Simulation summary

[r2SCAN with a full core hole] InGaZnO₄ (amorphous, low density, 5.24 g/cm³), O atom (neighbours Ga at 1.86 Å (which has 4 O), Zn at 1.94 Å (4 O), In at 2.21 Å (6 O)), melt-quench model no. 5, without defects, 1 eV smearing, energy calibration from the experimental ZnO peak position (remark: such values missed their lab check; a learned potential made the glass): onset of the O K-edge absorption (where the cross-section reaches 0.25 Mb) = 531.72 eV, centroid of the O K-edge absorption (over 528 to 548 eV) = 538.44 eV, peak energy of the O K-edge absorption (1st of 4 peaks) = 533.2 eV, peak energy of the O K-edge absorption (2nd of 4 peaks) = 536.0 eV, peak energy of the O K-edge absorption (3rd of 4 peaks) = 540.2 eV, peak energy of the O K-edge absorption (4th of 4 peaks) = 542.6 eV
[r2SCAN with a full core hole] non-crystalline In–Ga–Zn oxide with [In]:[Ga]:[Zn] = 3:2:1, O atom (neighbours In at 2.01 Å (which has 5 O), In at 2.11 Å (5 O), In at 2.19 Å (5 O); 2.63 Å from the defect) at an O vacancy (charge +2; the missing O was bonded to 3 In and 1 Ga; nearest metals In at 2.3 Å, In at 2.4 Å, Ga at 2.4 Å, In at 2.5 Å and Ga at 3.7 Å), spectral broadening 1 eV, measured ZnO peak used as the energy calibration standard (remark: such values missed their lab check; a learned potential made the glass): onset of the O K-edge absorption (where the cross-section reaches 0.25 Mb) = 530.45 eV, centroid of the O K-edge absorption (over 528 to 548 eV) = 538.29 eV, peak energy of the O K-edge absorption (1st of 4 peaks) = 532.8 eV, peak energy of the O K-edge absorption (2nd of 4 peaks) = 538.6 eV, peak energy of the O K-edge absorption (3rd of 4 peaks) = 539.9 eV, peak energy of the O K-edge absorption (4th of 4 peaks) = 544.9 eV
[LAK with a full core hole on r2SCAN geometries] amorphous indium-gallium oxide (2:1 In:Ga), O atom (of a hydroxyl; neighbours Ga at 1.98 Å (which has 5 O), Ga at 2.10 Å (5 O), In at 2.14 Å (6 O); H at 1.005 Å; 1.01 Å from the defect) at interstitial H (charge +1; as a hydroxyl; nearest metals Ga at 2.5 Å, Ga at 2.6 Å, In at 2.7 Å, In at 2.8 Å and In at 2.9 Å), spectral broadening 1 eV, measured ZnO peak used as the energy calibration standard (remark: such values missed their lab check; a learned potential made the glass): onset of the O K-edge absorption (where the cross-section reaches 0.25 Mb) = 534.02 eV, centroid of the O K-edge absorption (over 528 to 548 eV) = 540.02 eV, peak energy of the O K-edge absorption (1st of 3 peaks) = 535.7 eV, peak energy of the O K-edge absorption (2nd of 3 peaks) = 538.4 eV, peak energy of the O K-edge absorption (3rd of 3 peaks) = 541.5 eV